Calculated properties

When Mo1 N3 Y1 in C2/c (evaluated at temperature T = 300 K) is calculated with DFT-r2SCAN, the single-grain lattice thermal conductivity κ_l (a axis, 100 nm grain) is 3.8 W/mK, the lattice thermal conductivity along the b axis within a single 100 nm grain is 2.9 W/mK and the lattice thermal conductivity along the c axis within a single 100 nm grain is 6.2 W/mK.
When O6 Ru1 Sr4 in R-3c (evaluated at temperature T = 600 K) is calculated with DFT-r2SCAN, the single-grain lattice thermal conductivity κ_l (a axis, 100 nm grain) is 1.9 W/mK, the lattice thermal conductivity along the b axis within a single 100 nm grain is 1.9 W/mK and the lattice thermal conductivity along the c axis within a single 100 nm grain is 2.4 W/mK.
We ran r2SCAN+rVV10 on Ca1 Sb2 Zn2 in P-3m1 (evaluated at temperature T = 300 K) and found that its single-grain lattice thermal conductivity κ_l (a axis, 100 nm grain) is 3.0 W/mK, its lattice thermal conductivity along the b axis within a single 100 nm grain is 3.0 W/mK and its lattice thermal conductivity along the c axis within a single 100 nm grain is 1.2 W/mK.
When PbAl(OH)2F3 in P-1 (at 300 K) is calculated with r2SCAN+rVV10, the single-grain lattice thermal conductivity κ_l (a axis, 100 nm grain) is 2.3 W/mK, the lattice thermal conductivity along the b axis within a single 100 nm grain is 1.5 W/mK and the lattice thermal conductivity along the c axis within a single 100 nm grain is 2.1 W/mK.
We ran r2SCAN+U on Co1 Ga1 Mg1 O4 in P4122 (evaluated at temperature T = 600 K) and found that its single-grain lattice thermal conductivity κ_l (a axis, 100 nm grain) is 11 W/mK, its lattice thermal conductivity along the b axis within a single 100 nm grain is 11 W/mK and its lattice thermal conductivity along the c axis within a single 100 nm grain is 12 W/mK.
When Ag1 Cu1 F4 in P21/c (evaluated at temperature T = 300 K) is calculated with DFT-r2SCAN, the single-grain lattice thermal conductivity κ_l (a axis, 100 nm grain) is 2.4 W/mK, the lattice thermal conductivity along the b axis within a single 100 nm grain is 2.0 W/mK and the lattice thermal conductivity along the c axis within a single 100 nm grain is 1.6 W/mK.
When O3 Sc1 Y1 in R-3 (evaluated at temperature T = 300 K) is calculated with DFT-r2SCAN, the single-grain lattice thermal conductivity κ_l (a axis, 100 nm grain) is 5.6 W/mK, the lattice thermal conductivity along the b axis within a single 100 nm grain is 5.6 W/mK and the lattice thermal conductivity along the c axis within a single 100 nm grain is 5.2 W/mK.
We ran r2SCAN+U on MnTeO3 in Pnma (at 300 K) and found that its single-grain lattice thermal conductivity κ_l (a axis, 100 nm grain) is 1.8 W/mK, its lattice thermal conductivity along the b axis within a single 100 nm grain is 2.4 W/mK and its lattice thermal conductivity along the c axis within a single 100 nm grain is 1.8 W/mK.
When huntite-type LaFe3(BO3)4 (evaluated at temperature T = 600 K) is calculated with r2SCAN+U, the single-grain lattice thermal conductivity κ_l (a axis, 100 nm grain) is 2.3 W/mK, the lattice thermal conductivity along the b axis within a single 100 nm grain is 2.3 W/mK and the lattice thermal conductivity along the c axis within a single 100 nm grain is 1.9 W/mK.
When O7 Ti2 Zn3 in Cmc21 (evaluated at temperature T = 300 K) is calculated with DFT-r2SCAN, the single-grain lattice thermal conductivity κ_l (a axis, 100 nm grain) is 1.9 W/mK, the lattice thermal conductivity along the b axis within a single 100 nm grain is 2.6 W/mK and the lattice thermal conductivity along the c axis within a single 100 nm grain is 2.6 W/mK.
We ran r2SCAN+rVV10 on Sr3B2Se6 in C2/c (at 300 K) and found that its single-grain lattice thermal conductivity κ_l (a axis, 100 nm grain) is 1.1 W/mK, its lattice thermal conductivity along the b axis within a single 100 nm grain is 0.97 W/mK and its lattice thermal conductivity along the c axis within a single 100 nm grain is 0.81 W/mK.
When B2 Ba1 F2 O6 Zn3 in P-3 (evaluated at temperature T = 600 K) is calculated with DFT-r2SCAN, the single-grain lattice thermal conductivity κ_l (a axis, 100 nm grain) is 1.4 W/mK, the lattice thermal conductivity along the b axis within a single 100 nm grain is 1.4 W/mK and the lattice thermal conductivity along the c axis within a single 100 nm grain is 0.92 W/mK.
We ran DFT-r2SCAN on Na1 S2 in I-42d (evaluated at temperature T = 300 K) and found that its single-grain lattice thermal conductivity κ_l (a axis, 100 nm grain) is 0.63 W/mK, its lattice thermal conductivity along the b axis within a single 100 nm grain is 0.63 W/mK and its lattice thermal conductivity along the c axis within a single 100 nm grain is 0.49 W/mK.
When Li2SrGeS4 in I-42m (at 600 K) is calculated with DFT-r2SCAN, the single-grain lattice thermal conductivity κ_l (a axis, 100 nm grain) is 1.5 W/mK, the lattice thermal conductivity along the b axis within a single 100 nm grain is 1.5 W/mK and the lattice thermal conductivity along the c axis within a single 100 nm grain is 1.2 W/mK.
We ran DFT-r2SCAN on Al2 N4 Sr3 in Pnna (evaluated at temperature T = 600 K) and found that its single-grain lattice thermal conductivity κ_l (a axis, 100 nm grain) is 1.4 W/mK, its lattice thermal conductivity along the b axis within a single 100 nm grain is 3.5 W/mK and its lattice thermal conductivity along the c axis within a single 100 nm grain is 1.3 W/mK.
When O6 Pd1 Se2 in P21/c (evaluated at temperature T = 300 K) is calculated with DFT-r2SCAN, the single-grain lattice thermal conductivity κ_l (a axis, 100 nm grain) is 10 W/mK, the lattice thermal conductivity along the b axis within a single 100 nm grain is 4.4 W/mK and the lattice thermal conductivity along the c axis within a single 100 nm grain is 6.9 W/mK.
When Mg2 O8 Ta2 V1 in C2/c (evaluated at temperature T = 600 K) is calculated with r2SCAN+U, the single-grain lattice thermal conductivity κ_l (a axis, 100 nm grain) is 1.9 W/mK, the lattice thermal conductivity along the b axis within a single 100 nm grain is 2.5 W/mK and the lattice thermal conductivity along the c axis within a single 100 nm grain is 3.0 W/mK.
When Be2 Cu1 Ga1 S4 in I-42m (evaluated at temperature T = 300 K) is calculated with DFT-r2SCAN, the single-grain lattice thermal conductivity κ_l (a axis, 100 nm grain) is 9.8 W/mK, the lattice thermal conductivity along the b axis within a single 100 nm grain is 9.8 W/mK and the lattice thermal conductivity along the c axis within a single 100 nm grain is 5.6 W/mK.
We ran r2SCAN+rVV10 on Ge1 K2 Se3 in P-1 (evaluated at temperature T = 300 K) and found that its single-grain lattice thermal conductivity κ_l (a axis, 100 nm grain) is 0.58 W/mK, its lattice thermal conductivity along the b axis within a single 100 nm grain is 0.55 W/mK and its lattice thermal conductivity along the c axis within a single 100 nm grain is 0.59 W/mK.
We ran DFT-r2SCAN on Ca2 N3 Ta1 in Cmc21 (evaluated at temperature T = 300 K) and found that its single-grain lattice thermal conductivity κ_l (a axis, 100 nm grain) is 6.1 W/mK, its lattice thermal conductivity along the b axis within a single 100 nm grain is 6.4 W/mK and its lattice thermal conductivity along the c axis within a single 100 nm grain is 11 W/mK.
When Cr1 O6 Pd2 in P-1 (evaluated at temperature T = 300 K) is calculated with r2SCAN+rVV10, the single-grain lattice thermal conductivity κ_l (a axis, 100 nm grain) is 22 W/mK, the lattice thermal conductivity along the b axis within a single 100 nm grain is 7.4 W/mK and the lattice thermal conductivity along the c axis within a single 100 nm grain is 10 W/mK.
When O6 Pd2 Zr1 in P-31m (evaluated at temperature T = 600 K) is calculated with DFT-r2SCAN, the single-grain lattice thermal conductivity κ_l (a axis, 100 nm grain) is 8.3 W/mK, the lattice thermal conductivity along the b axis within a single 100 nm grain is 8.3 W/mK and the lattice thermal conductivity along the c axis within a single 100 nm grain is 5.9 W/mK.
We ran r2SCAN+U on B2 Ba2 Fe1 O6 in P-1 (evaluated at temperature T = 600 K) and found that its single-grain lattice thermal conductivity κ_l (a axis, 100 nm grain) is 1.5 W/mK, its lattice thermal conductivity along the b axis within a single 100 nm grain is 1.4 W/mK and its lattice thermal conductivity along the c axis within a single 100 nm grain is 0.95 W/mK.
When Bi1 Cr2 Ga1 S6 in P21/m (evaluated at temperature T = 600 K) is calculated with DFT-r2SCAN, the single-grain lattice thermal conductivity κ_l (a axis, 100 nm grain) is 0.78 W/mK, the lattice thermal conductivity along the b axis within a single 100 nm grain is 5.5 W/mK and the lattice thermal conductivity along the c axis within a single 100 nm grain is 1.1 W/mK.
When CaMnTi2O6 in P42mc (at 600 K) is calculated with r2SCAN+U, the single-grain lattice thermal conductivity κ_l (a axis, 100 nm grain) is 2.6 W/mK, the lattice thermal conductivity along the b axis within a single 100 nm grain is 2.6 W/mK and the lattice thermal conductivity along the c axis within a single 100 nm grain is 2.1 W/mK.
We ran DFT-r2SCAN on gamma-NaAlO2 (evaluated at temperature T = 300 K) and found that its single-grain lattice thermal conductivity κ_l (a axis, 100 nm grain) is 2.9 W/mK, its lattice thermal conductivity along the b axis within a single 100 nm grain is 2.9 W/mK and its lattice thermal conductivity along the c axis within a single 100 nm grain is 4.6 W/mK.
We ran DFT-r2SCAN on Cd1 Na1 O4 P1 in Pnma (evaluated at temperature T = 300 K) and found that its single-grain lattice thermal conductivity κ_l (a axis, 100 nm grain) is 1.6 W/mK, its lattice thermal conductivity along the b axis within a single 100 nm grain is 2.5 W/mK and its lattice thermal conductivity along the c axis within a single 100 nm grain is 2.1 W/mK.
When YCu2O4 in C2/c (at 300 K) is calculated with DFT-r2SCAN, the single-grain lattice thermal conductivity κ_l (a axis, 100 nm grain) is 10 W/mK, the lattice thermal conductivity along the b axis within a single 100 nm grain is 11 W/mK and the lattice thermal conductivity along the c axis within a single 100 nm grain is 10 W/mK.
We ran DFT-r2SCAN on Ag2 In1 O4 Y1 in P-3m1 (evaluated at temperature T = 600 K) and found that its single-grain lattice thermal conductivity κ_l (a axis, 100 nm grain) is 3.8 W/mK, its lattice thermal conductivity along the b axis within a single 100 nm grain is 3.8 W/mK and its lattice thermal conductivity along the c axis within a single 100 nm grain is 4.8 W/mK.
When Ca3 Cu2 P4 Zn2 in P-3m1 (evaluated at temperature T = 600 K) is calculated with DFT-r2SCAN, the single-grain lattice thermal conductivity κ_l (a axis, 100 nm grain) is 2.7 W/mK, the lattice thermal conductivity along the b axis within a single 100 nm grain is 2.7 W/mK and the lattice thermal conductivity along the c axis within a single 100 nm grain is 1.3 W/mK.
When Fe1 O6 Pt1 Sr2 in P21/c (evaluated at temperature T = 600 K) is calculated with r2SCAN+U, the single-grain lattice thermal conductivity κ_l (a axis, 100 nm grain) is 1.4 W/mK, the lattice thermal conductivity along the b axis within a single 100 nm grain is 1.5 W/mK and the lattice thermal conductivity along the c axis within a single 100 nm grain is 1.3 W/mK.
We ran DFT-r2SCAN on Mn2 Mo1 P12 in C2/c (evaluated at temperature T = 600 K) and found that its single-grain lattice thermal conductivity κ_l (a axis, 100 nm grain) is 9.2 W/mK, its lattice thermal conductivity along the b axis within a single 100 nm grain is 9.7 W/mK and its lattice thermal conductivity along the c axis within a single 100 nm grain is 8.1 W/mK.